DFT results

CuSn3O4 (P4mm) / rev-vdW-DF2 / a: 3.844 Å / lattice parameter c: 9.072 Å
Si4SSe7 (C2) / PBEsol (remark: doubtful: it includes the strain energy of another functional's geometry) / E_form: -0.43 eV per atom
Ge2SSe, neutral germanium-on-selenium antisite (GeSe) in a sheet, 32-atom cell, from the pure elements / PBEsol / formation energy E_f: 2.06 eV
HfSSe (P3m1), sheet, 1 layer / PBE / E_vac − E_CBM: 5.01 eV